Computed values

crystal, space group, case, method, remark, calculated band gap [eV]
Co6BSn2, Fm-3m, "(111) surface, film thickness 17.2 Å", DFT-HSE06, -, 0.0
SrSbO2Cl, P2_1/m, -, BEEF-vdW, -, 3.6
Al2Pt4YMg, -, "(11-20) slab, thickness t ≈ 9 Å (ordered-cell indices), Zn substitution at the outermost Mg sites", DFT-HSE06, -, 0.0
NbHf2CN2, I4mm, -, DFT-HSE06, -, 0.0
Al2Ti2Hf, P4/mbm, "(100) surface, film thickness 11.1 Å", DFT-HSE06, -, 0.0
BaH4O2Br2, C2/c, "(001) surface, film thickness 7.6 Å", DFT-PBEsol, -, 4.5
AlNi8, I4/mmm, "(001) surface, film thickness 5.2 Å", HISS, -, 0.0
Ga4IrCo3, Pmmm, -, DFT (LDA), -, 0.0
Ga8CuZn7Eu4, I-42m, -, DFT-PBEsol, not the ground state, 0.0
BiInTe2, R3m, "(11-20) surface, film thickness 8.8 Å", HISS, -, 1.3
Bi2Ir2TeS, P2_1, -, M06-HF, -, 5.0
Cr3CN, Cmcm, "(110) surface, film thickness 10.5 Å", DFT-HSE06, -, 0.0